vacuum-separated HfO2 (-111) slab containing 6 cation layers and constructed from the monoclinic structure (space group P21/c), bare, doped with 2 In for Hf and 1 O vacancy per 44 Å² cell, dopants in the outermost cation layer by LDA on r²SCAN+rVV10 geometries (remark: not checked against measurements) -> solution energy (taking up bixbyite In2O3 and giving off monoclinic HfO2) 0.038 eV per In, ΔE_vac(doped) − ΔE_vac(undoped) with ΔE_vac taken as dopant-side face minus far face -0.56 eV